First-principles data

Calculations on a freestanding (111)-oriented HfO2 thin film 2 cation layers thick, cut from the ferroelectric orthorhombic Pca2_1 phase (polar axis c, with 4 H2O taken up on each face per 45 Å² cell) with LDA on r2SCAN+rVV10 geometries (remark: not checked against measurements) yield a polymorph energy of the bulk from which the slab was cut, measured from the monoclinic (P21/c) bulk of 48.6 meV per cation.
With r2SCAN on r2SCAN+rVV10 geometries, we obtain for a free-standing (100) film of 8 cation layers cut from tetragonal (P42/nmc) ZrO2 (indexed on a 3.6 × 3.6 × 5.2 Å cell, with 3 × (O added as a peroxide) on each face per 37 Å² cell) (remark: not checked against measurements) a polymorph energy of the bulk from which the slab was cut, measured from the monoclinic (P21/c) bulk of 79.8 meV per cation.